isolated Cu adatom on Ir(100); r2SCAN+rVV10; nearest-neighbour distance to Ir at the preferred adsorption site: 2.53 angstrom; vertical distance above the outermost atom of the clean surface, at the minimum-energy site: 1.64 angstrom; QTAIM (Bader) charge at the minimum-energy site: 0.27 e; abs(m$_s$) of the adatom from Hirshfeld partitioning, lowest-energy adsorption site: 0.00 μ_B